{"compound": "NH6AsO4 (ADA)", "space_group": "I-42d", "method": "r2SCAN", "dE_g/dP [meV/GPa]": 73.9, "calculated bandgap volume deformation potential α_V [eV]": -2.10, "calculated V(∂E_g^dir/∂V) [eV]": -2.29, "hydrostatic bulk modulus [GPa]": 28.4}
{"compound": "Cs2F6Se", "space_group": "P-3m1", "method": "r2SCAN", "dE_g/dP [meV/GPa]": -14.0, "calculated bandgap volume deformation potential α_V [eV]": 0.33, "calculated V(∂E_g^dir/∂V) [eV]": 0.25, "hydrostatic bulk modulus [GPa]": 23.6}
{"compound": "Al3B4O12Sn", "space_group": "R32", "method": "r2SCAN", "dE_g/dP [meV/GPa]": 1.8, "calculated bandgap volume deformation potential α_V [eV]": -0.34, "calculated V(∂E_g^dir/∂V) [eV]": -0.37, "hydrostatic bulk modulus [GPa]": 190}
{"compound": "C17H22N2O2", "space_group": "P1", "method": "r2SCAN+rVV10", "dE_g/dP [meV/GPa]": -1.9, "calculated bandgap volume deformation potential α_V [eV]": 0.03, "calculated V(∂E_g^dir/∂V) [eV]": -0.82, "hydrostatic bulk modulus [GPa]": 15.5}